DFT results

| formula | symmetry | case | theory | remark | result |
|---|---|---|---|---|---|
| Si | P63/mmc | hexagonal-diamond structure, in shear on (0001) along [1-100], other stresses relaxed | DFT (r2SCAN) | on a coarse k-mesh that may miss the band edges | band gap (at r2SCAN's highest stress) 0.00 eV |
| reaction of the F⁻ anion with WO₂(OH)–OWO₂OH (model compound for WO₃) that cleaves the W–O linkage in water | - | 4 additional explicit water molecules, 1 M etchant, pathway in which the metal first binds the incoming group | PBE0-D3(BJ)/SMD//B3LYP-D4 | this method missed its lab check; the metal has fewer neighbors than in many solids, so may react far more easily than its film; the metal may hold too few waters; ωB97M-V's barriers on metals are below measured ones; forms with a further bridge, which can be much lower, were left out | Gibbs energy barrier at 25 °C (largest rise from the reactants or any minimum reached first) 35.2 kJ/mol; log10 of the Eyring rate per bond in s⁻¹ (25 °C, 1 mol/L of etchant) 6.6 |
| CHCHCHCHC adsorbed on the TiSi₂ (131) facet terminated by silicon and titanium (C54 structure, a axis shortest, c axis longest) | - | - | rev-vdW-DF2 | - | shortest bond from adsorbate C to surface Si 1.85 Å; shortest bond from adsorbate C to surface Ti 2.19 Å; shortest bond from adsorbate H to surface Ti 1.99 Å; longest C-C bond length within the adsorbate 1.45 Å; longest C-H bond length within the adsorbate 1.13 Å |
| reactant adduct in the vapor-phase protolysis step Hf(NH₂)₂F₂ + NH₃ → Hf(NH₂)₃F + HF | - | spin multiplicity 1 | ωB97X-D3(BJ) | - | entropy at 298 K and 1 bar relative to the separated reactants -140.6 J/(mol K); total Hirshfeld charge on the first reactant's atoms -0.26 e |
| nitrogen substituting for oxygen together with added fluorine near the amorphous HfO₂/amorphous In₂O₃ interface | - | a-In₂O₃ side of interface 1, d = 0.6 Å | HISS | one site in one model; a metastable level in HSE06; the glass itself may hold the carrier; the defect moves or rebonds away from this site; an unsure charge correction; its depth differs with its charge; the same calculation in HSE06 missed its lab check | transition level above valence band of amorphous In2O3 (+4/+3) 2.87 eV |
| Ag at the coincidence interface of Ru(0001) with N-terminated WC-type TaN(0001) | - | one solute atom per 1.01 nm², matched at 16:13 surface cells, rotated by 13.9°, TaN strained by 2.2% and 2.2% | DFT-PBEsol | the same calculation in r2SCAN missed its lab check; an idealized interface, with no sites tried inside the TaN; the fracture surfaces are metastable | Rice-Wang change in the work of separation per solute atom (negative if embrittling) (solute on the Ru fracture surface) -0.91 eV |
| cubic Al₃As₄In | #215 | C substituting for Al (CAl), ordered alloy | r²SCAN with HSE06 band edges | this method missed its lab check | transition level above valence band (+1/0) 1.24 eV; transition level below conduction band (+1/0) 0.91 eV; transition level above valence band (0/-1) 1.58 eV; transition level below conduction band (0/-1) 0.57 eV |
| 4H-CSi | - | Ru substituting for C (RuC), 4H polytype, C(k) site, charge state 0, orientation-averaged | HSE06 (partly with r²SCAN force constants) + T-matrix and Boltzmann transport | the same calculation in r2SCAN missed its lab check; from a small supercell, whose images affect the defect strongly; rough, as it relaxed to another structure than r2SCAN's; that move may be an artifact of one k-point | threshold defect concentration (lowering the lattice thermal conductivity at 300 K by 10%) 1.1e+18 cm⁻³; threshold defect concentration (lowering the lattice thermal conductivity at 300 K by 50%) 2.6e+19 cm⁻³ |